Computed values

compound	symmetry	method	enthalpy of formation [eV/atom]
trigonal titanium tin selenide TiSnSe$_{4}$	#164	rev-vdW-DF2	-0.7